First-principles data

W substituting for Co at the Σ5 (310)[001] symmetric tilt grain boundary in fluorite CoSi2, most stable site, one solute atom per 0.89 nm²; r2SCAN meta-GGA (remark: a lower, rearranged form isn't counted); nearest Si neighbour distance from the W solute: 2.48 angstrom; nearest Co neighbour distance from the W solute: 2.77 angstrom; Bader charge of solute W: 0.35 e; Voronoi volume of the W solute: 13.4 Å³